Simulation summary

With PBEsol, quasi-harmonic to first order, we obtain for YbAg4 (space group Pnma) an average linear thermal expansion coefficient at room temperature (PBEsol) of 20.4 ppm/°C, a thermodynamic Gruneisen parameter γth from PBEsol at room temperature of 2.27 and an isochoric thermal pressure coefficient at room temperature calculated with the PBEsol functional of 5.01 MPa/K.
With PBEsol, quasi-harmonic to first order, we obtain for TaIr (space group P4/mmm) an average linear thermal expansion coefficient at room temperature (PBEsol) of 7.0 ppm/°C, a PBEsol mean coefficient of linear thermal expansion (CLTE) between 300 and 1000 K of 7.2 ppm/°C and a thermodynamic Gruneisen parameter γth from PBEsol at room temperature of 2.37.
Calculations on CuSi4P3 (space group Pmm2) with PBEsol, quasi-harmonic to first order yield an average linear thermal expansion coefficient at room temperature (PBEsol) of 4.1 ppm/°C, a PBEsol mean coefficient of linear thermal expansion (CLTE) between 300 and 1000 K of 5.2 ppm/°C, a thermodynamic Gruneisen parameter γth from PBEsol at room temperature of 0.65 and an isochoric thermal pressure coefficient at room temperature calculated with the PBEsol functional of 1.21 MPa/K.
Calculations on LuRhPdGe2 (space group I-4m2) with PBEsol, quasi-harmonic to first order yield an average linear thermal expansion coefficient at room temperature (PBEsol) of 12.6 ppm/°C, a PBEsol mean coefficient of linear thermal expansion (CLTE) between 300 and 1000 K of 13.3 ppm/°C, a thermodynamic Gruneisen parameter γth from PBEsol at room temperature of 2.15 and an isochoric thermal pressure coefficient at room temperature calculated with the PBEsol functional of 5.04 MPa/K.